Q: What does HSE12+SOC give for a (110)-oriented Ca$_{3}$BaGe$_{2}$ surface [#26] (13.0 Å film)?
A: The theoretical band-gap energy is 0.73 eV.

Task: estimate the GGA-PBEsol result for Mg2Zn4SeS4Te [Cm].
Answer: average volume per atom 22.2 Å3/atom

Task: estimate the GGA-PBEsol result for a (10$\bar{1}$0)-oriented NiPtFe$_{2}$ surface [#166] (5.3 Å film).
Answer: ⟨d$_{NN}$⟩ 2.443 Å, slab thickness between the outermost nuclei 4.663 Å and shortest nearest-neighbor distance 2.359 Å

Task: estimate the r²SCAN result for MoCrB [#125].
Answer: a 5.325 Å, cell length c 9.077 Å, calculated density 8.194 g/cm3, ⟨d$_{NN}$⟩ 2.187 Å and mean nearest-neighbour (NN) distance of chromium for a coordination number of 4 2.210 Å